Calculated properties

crystal & symmetry & measured & functional & result \\
\hline
Nb5GaSb2 & I4/mcm & - & r²SCAN & mass density 8.84 g cm⁻³; energy relative to the most stable decomposition products 9 meV/atom; crystal binding energy relative to isolated atoms 5.40 eV/atom; total DOS at the Fermi energy 0.45 per eV per atom \\
Cs2CeCl6 & P-3m1 & - & r2SCAN+rVV10 & mass density 3.60 g cm⁻³; energy relative to the most stable decomposition products -86 meV/atom; crystal binding energy relative to isolated atoms 3.96 eV/atom \\
Cs1 Hg1 Nd1 Se3 & Cmcm, #63 & density 6.219 g/cm³ (orthorhombic, 153 K, calculated from X-ray cell) & r²SCAN & mass density 5.94 g cm⁻³; energy relative to the most stable decomposition products -22 meV/atom \\
KAgC2 & P4/mmm & - & r²SCAN & mass density 2.96 g cm⁻³; energy relative to the most stable decomposition products 345 meV/atom; crystal binding energy relative to isolated atoms 4.42 eV/atom \\
Cu1 S2 Y1 & Pnma, #62 & - & r²SCAN & mass density 4.34 g cm⁻³; energy relative to the most stable decomposition products -8 meV/atom; crystal binding energy relative to isolated atoms 5.08 eV/atom \\
BiAsO3 & P21/m & - & r²SCAN & mass density 7.59 g cm⁻³; energy relative to the most stable decomposition products 44 meV/atom; crystal binding energy relative to isolated atoms 4.03 eV/atom \\
Ir1 Li1 Sb1 & P4/nmm, #129 & - & r²SCAN & mass density 9.66 g cm⁻³; energy relative to the most stable decomposition products -1 meV/atom; crystal binding energy relative to isolated atoms 4.21 eV/atom; total DOS at the Fermi energy 0.46 per eV per atom \\
Ca3 Ga5 Zn6 & C2/m, #12 & - & r²SCAN & mass density 5.38 g cm⁻³; energy relative to the most stable decomposition products 80 meV/atom; crystal binding energy relative to isolated atoms 2.42 eV/atom; total DOS at the Fermi energy 0.35 per eV per atom \\
ScTi2N3 & Immm & - & r²SCAN & mass density 5.05 g cm⁻³; energy relative to the most stable decomposition products 18 meV/atom; crystal binding energy relative to isolated atoms 6.63 eV/atom; total DOS at the Fermi energy 0.34 per eV per atom \\
Ge1 Li1 & I4_1/a, #88 & density 3.75 g/cm³ & HSE & mass density 3.87 g cm⁻³; energy relative to the most stable decomposition products -20 meV/atom \\
Ba1 O2 Pd1 & P4/mmm, #123 & - & r²SCAN & mass density 7.20 g cm⁻³; crystal binding energy relative to isolated atoms 4.71 eV/atom; total DOS at the Fermi energy 0.382 per eV per atom \\
2H-TaS2 & P63/mmc & density 6.86 g/cm³ (hexagonal) & optB86b-vdW & mass density 7.09 g cm⁻³; energy relative to the most stable decomposition products -8 meV/atom; total DOS at the Fermi energy 0.79 per eV per atom \\